Simulation summary

Al3 Co3 Ta2 (#115) by DFT-r2SCAN => density of states within about 0.4 eV of the Fermi level 0.647 states/eV per atom, spin polarisation near the Fermi level -23.53 %, largest spin moment on one atom 1.577 μB
TiCu3Zn4 (P4/mmm), Pd substituting for Cu (site 3 of 3), 1 in 12 by BEEF-vdW => density of states within about 0.4 eV of the Fermi level 0.525 states/eV per atom
Nb1 Se8 Ta1 W2 (#156), substitutional vanadium on the W site (site 2 of 2), 1 in 8 by optPBE-vdW (remark: doubtful: the cells may differ in a second way, such as a distortion that only some of them made, so their differences needn't come from the stated change) => density of states within about 0.4 eV of the Fermi level 0.472 states/eV per atom
Heusler TiCu<sub>2</sub>Al, substitutional Fe on the Ti site, 1 in 8 by DFT-HSE06 => density of states within about 0.4 eV of the Fermi level 0.294 states/eV per atom, spin polarisation near the Fermi level 3.15 %, net spin moment of the cell 5.062 μB, largest spin moment on one atom 3.373 μB
V2WRh (P4/mmm) by AM05 => density of states within about 0.4 eV of the Fermi level 1.092 states/eV per atom
Ru4NiAl5 (P4/mmm), Cu substituting for Ni, 1 in 4 by DFT-PBEsol => density of states within about 0.4 eV of the Fermi level 0.605 states/eV per atom
Pt3 Te8 Ti1 (#164) by r2SCAN+rVV10 => density of states within about 0.4 eV of the Fermi level 0.474 states/eV per atom
Zr5Sb3Se (P63/mcm) by DFT-PBEsol => density of states within about 0.4 eV of the Fermi level 0.580 states/eV per atom
Al8 C3 N4 (#166), substitutional Mg on the Al site (next to 3 C), 1 in 24 by DFT (LDA) => density of states within about 0.4 eV of the Fermi level 0.125 states/eV per atom
In2 Ir1 Mg4 Ni1 (#187), substitutional Al on the Mg site (next to 3 In, 3 Ir, 4 Mg and 1 Ni), 25% Al by HISS => density of states within about 0.4 eV of the Fermi level 0.290 states/eV per atom
Ag1 Cu8 Pt3 (#47), substitutional Zn on the Pt site (next to 12 Cu), 1 in 12 by DFT-r2SCAN => density of states within about 0.4 eV of the Fermi level 0.351 states/eV per atom
Ag1 Cu1 (#166), substitutional Ni on the Cu site (site 2 of 3), 20% Ni by r2SCAN+rVV10 => density of states within about 0.4 eV of the Fermi level 0.407 states/eV per atom, spin polarisation near the Fermi level -25.67 %, net spin moment of the cell 0.449 μB, largest spin moment on one atom 0.503 μB
As2 Hf1 Sb2 Zr3 (#156), substitutional Zn on the As site (next to 6 Zr), 1 in 8 by OFR2 => density of states within about 0.4 eV of the Fermi level 0.434 states/eV per atom
VNi2Al (P4/mmm) by DFT-PBEsol => density of states within about 0.4 eV of the Fermi level 0.891 states/eV per atom
Sc3 Se2 Si1 (#15) by DFT (LDA) => density of states within about 0.4 eV of the Fermi level 0.340 states/eV per atom
HfTaSe (P4/nmm) by MS-B86bl => density of states within about 0.4 eV of the Fermi level 0.554 states/eV per atom
MgRh2Si (Fm-3m), neutral Rh vacancy, 32-atom cell by DFT (LDA) => density of states within about 0.4 eV of the Fermi level 0.320 states/eV per atom
Mo1 S2 Te2 W1 (#11), substitutional Bi on the Mo site, 1 in 4 by DFT (LDA) => density of states within about 0.4 eV of the Fermi level 0.390 states/eV per atom
Ba3 O6 Zr2 (#139), neutral interstitial O, 33-atom cell by M11-L (remark: doubtful: the average over energy may be far from the value at the Fermi level itself, and can even change the other way) => density of states within about 0.4 eV of the Fermi level 0.161 states/eV per atom
Ca3Nb3Ir6AlZn2 (F222) by DFT-r2SCAN => density of states within about 0.4 eV of the Fermi level 0.565 states/eV per atom, energy of mixing from CaNbIr2Al and CaNbIr2Zn in the I-4m2 structure -5.739 meV/atom
As4 La2 Mg1 Pd3 (#21), substitutional Zn on the Pd site (4-fold site), 1 in 9 by vdW-DF2 => density of states within about 0.4 eV of the Fermi level 0.329 states/eV per atom
Ca1 Cu2 O3 (#59), substitutional Sc on the Cu site, 25% Sc by DFT-HSE06 (remark: doubtful) => density of states within about 0.4 eV of the Fermi level 0.121 states/eV per atom
Cu3 Fe1 O6 (#65) by DFT-PBEsol (remark: not the ground state) => density of states within about 0.4 eV of the Fermi level 0.604 states/eV per atom, spin polarisation near the Fermi level 6.13 %, largest spin moment on one atom 2.820 μB
O6 Rh2 W1 (#136), substitutional Cr on the W site, 1 in 4 by HSEsol => density of states within about 0.4 eV of the Fermi level 0.034 states/eV per atom, net spin moment of the cell 0.000 μB, largest spin moment on one atom 2.045 μB
Ba3 O8 Pb1 V2 (#38) by DFT-PBEsol => density of states within about 0.4 eV of the Fermi level 0.348 states/eV per atom, spin polarisation near the Fermi level 72.14 %, largest spin moment on one atom 0.645 μB, energy of mixing from Ba2VO4 and Pb2VO4 in the I4/mmm structure -2.819 meV/atom
Al5 Ba1 Mg7 (#8), neutral interstitial Al, 26-atom cell by DFT-r2SCAN => density of states within about 0.4 eV of the Fermi level 0.383 states/eV per atom
Hf6 N8 Sc1 (#225), neutral N-site vacancy (5-fold site), 60-atom cell by DFT-PBEsol => density of states within about 0.4 eV of the Fermi level 0.184 states/eV per atom
Ca2 Cu1 Ga4 Pt3 (#115), substitutional Na on the Ca site, 1 in 8 by DFT-HSE06 => density of states within about 0.4 eV of the Fermi level 0.354 states/eV per atom
Mo1 Se7 Te1 Ti2 Zr1 (#6) by r2SCAN+rVV10 => density of states within about 0.4 eV of the Fermi level 0.457 states/eV per atom
SnGeSe3 (P-31m), Bi substituting for Sn, 1 in 6 by optB88-vdW (remark: doubtful: the cells may differ in a second way, such as a distortion that only some of them made, so their differences needn't come from the stated change) => density of states within about 0.4 eV of the Fermi level 0.296 states/eV per atom
Mg2 Sc1 Sn1 (#123), neutral Sc on the Sn site, 32-atom cell by DFT-r2SCAN => density of states within about 0.4 eV of the Fermi level 0.516 states/eV per atom
Al1 Au1 Sr2 (#160), neutral Sr-site vacancy (site 2 of 2), 52-atom cell by DFT-r2SCAN => density of states within about 0.4 eV of the Fermi level 0.780 states/eV per atom